Calculated properties

1. orthorhombic Mn3BC(130) surface in Cmcm: r2SCAN work function Φ 4.5 eV
2. hexagonal Fe3YSi2(11-22) surface in P6/mmm: r2SCAN work function Φ 3.9 eV
3. orthorhombic Fe3VScLu(110) surface in Cmc21: r2SCAN work function Φ 3.3 eV
4. BaBiAs2 in C2/m, (001) surface: r2SCAN work function Φ 2.6 eV